First-principles data

Task: estimate the HSE result for a Ta-for-Nb substitution (Ta_{Nb}) in cubic NbSi in #198 (on 1 of 16 sublattice sites).
Answer: substitutional energy 0.03 eV

Q: What does r2SCAN+rVV10 give for a monoclinic MgPb₃S₃Se(010) slab in #8 (4.1 Å slab)?
A: The ionization energy is 5.21 eV.

Q: What does mBEEF give for a S-for-I substitution (S_{I}) (site 1 of 2) in monoclinic Ba₄PbSeI₂ in #10 (on 1 of 8 sublattice sites) (remark: doubtful: it includes the strain energy of another functional's geometry)?
A: The substitutional energy is -0.43 eV.

Task: estimate the HSE result for monoclinic Mg₂Sn₂GeO₈ in #5.
Answer: mass density 5.312 g cm⁻³, avg. NN distance rNN 1.966 Å, unit-cell edge length a 10.07 Å, b-axis length 5.931 Å, lattice constant c 5.218 Å and angle between the a and c axes of the conventional cell 102.5 deg

Task: estimate the optB88-vdW result for tetragonal MgRh₂Al in #123.
Answer: density of states within about 0.4 eV of the Fermi energy 0.310 states/eV per atom

In the lab, undoped ZnTiO3 (R-3) shows a band gap of 3.1 eV.
Task: estimate the DD-r2SCANH result for an Ir-for-Zn substitution (Ir_{Zn}) in ilmenite-type ZnTiO₃ (on 1 of 14 sublattice sites).
Answer: calculated width of the largest electronic gap close to EF 2.747 eV, calculated energy gap between occupied and unoccupied states 0.000 eV, cell spin magnetic moment 1 Bohr magnetons and highest spin magnetic moment among all atomic sites 0.134 Bohr magnetons

Task: estimate the r2SCAN+SOC result for a triclinic Ta₁₀Nb₃(010) slab in #2 (5.4 Å slab).
Answer: density of states within about 0.2 eV of the Fermi energy 1.489 states/eV per atom

Q: What does r²SCAN give for a Cu-for-Fe substitution (Cu_{Fe}) in triclinic FeRh₂Se₄ in #2 (on 1 of 4 sublattice sites) (remark: doubtful)?
A: The substitutional energy is 0.27 eV.

Task: estimate the GGA-PBEsol result for a Zn-for-Ag substitution (Zn_{Ag}) in triclinic AgAuS₂ in #2 (on 1 of 9 sublattice sites).
Answer: density of states within about 0.4 eV of the Fermi energy 0.204 states/eV per atom

Q: What does mBEEF give for an As-for-N substitution (As_{N}) in rhombohedral Zr₆NO in #148 (on 1 of 4 sublattice sites)?
A: The density of states within about 0.4 eV of the Fermi energy is 0.628 states/eV per atom.

Q: What does AM05 give for a neutral vacant Cd site (Va_{Cd}) (site 2 of 7) in monoclinic Cd₇HgSe₇Te in #8 (32-atom host supercell, chemical potentials taken from the elemental phases) (remark: doubtful: it includes the strain energy of another functional's geometry)?
A: The defect formation enthalpy ΔHf is 3.22 eV.

Task: estimate the GGA-PBEsol result for the (110) surface of Rh7Al3 in C2/m (7.8 Å film).
Answer: density of states within about 0.2 eV of the Fermi energy 0.984 states/eV per atom